Formula	Symmetry	experiment	Theory	Remark	Calculated band gap [eV]
CuAuBr4	P1	-	HSE	-	0.60
CsRbAu2Cl6	I-4m2	-	HSE	-	0.93
Cu3MnSe4	P-43m	-	r2SCAN+rVV10	-	0.00
Ni5V2O10	C2/m	-	r2SCAN+rVV10	-	0.43
CuAlSnSe4	I-4	CuAlSnSe4 (tetragonal): band gap = 1.9 eV	HSEsol	-	1.68
tantalum oxide dichloride	C2/m	-	evGW0	-	2.60
Rb2NaYCl6	Fm-3m	-	HSE	-	6.50
praseodymium chromate(V)	I4_1/amd	-	r2SCAN+U	4f levels left out	0.48